Computed values

In the lab, BaMoO4 (I41/a) shows an optical gap of 4.5 eV (scheelite, powder, ball-milled 5 h at 500 rpm, crystallite size 24 nm, UV-Vis absorption). GW (G₀W₀@r2SCAN) predicts that tetragonal barium molybdate has a calculated band gap of 6.7 eV.
DFT (PBEsol) gives a (0001) slab of NpBr<sub>3</sub> (neptunium tribromide) (P6<sub>3</sub>/m, No. 176) (4.4 Å slab) a mean distance to the nearest neighbour of 2.880 Å, a distance between the film's outermost nuclei of 3.043 Å and a shortest distance between two atoms of 2.880 Å.